amorphous SiO2 with 4.1 OH per nm², reaction O-H* + HfCl4 → O-HfCl3* + HCl at a full inhibitor layer of trimethoxy(phenyl)silane (bound by SiPh(OMe)3 + H* → SiC8H11O2* + CH4O; 2.1 per nm²), less one molecule per cell,, 1.45 nm² cell, gas at 10 Pa | transition-state theory on HSE06-D3(BJ)//r²SCAN+rVV10 (remark: not checked against measurements; one patch of a glass that a learned potential made; the reference layer relaxed to a lower form; the slab has a lower form; with estimated vibrations) | Arrhenius E_a of the reaction from the adsorbed state at 250 °C 0.80 eV | base-10 logarithm of the unimolecular rate constant from the adsorbed state in s⁻¹ at 250 °C 5.4 | log10 of the rate constant of the reverse reaction in s⁻¹ at 250 °C 10.2 | lg of the reactive collision probability at the surface at 250 °C 0.0